{"compound": "V6C3N", "space_group": "R3", "method": "r²SCAN", "average V Bader charge [e]": 1.22, "average C Bader charge [e]": -1.87, "average N Bader charge [e]": -1.75}
{"compound": "Mn3Pd12Cu", "space_group": "P4/mmm", "method": "r²SCAN", "average Mn Bader charge [e]": 0.98, "average Pd Bader charge [e]": -0.27, "average Cu Bader charge [e]": 0.31}
{"compound": "Ba3ZnTe2O9", "space_group": "P-3m1", "method": "r²SCAN", "average Ba Bader charge [e]": 1.61, "average Zn Bader charge [e]": 1.41, "average Te Bader charge [e]": 2.76, "average O Bader charge [e]": -1.31}
{"compound": "MnIn2Ti2S6", "space_group": "C2/m", "method": "r²SCAN", "average Mn Bader charge [e]": 1.29, "average In Bader charge [e]": 0.80, "average Ti Bader charge [e]": 1.84, "average S Bader charge [e]": -1.10}